Computed values

a zb-AlN supercell whose cation sublattice is 4.17% hafnium and whose anion sublattice is 4.17% carbon (zero stress, one Al46Hf2C2N46 special quasirandom structure (SQS)) was studied in HSE06 on r2SCAN+rVV10 geometries (remark: not checked against measurements), where its energy relative to the wurtzite phase equals 65.0 meV per formula unit.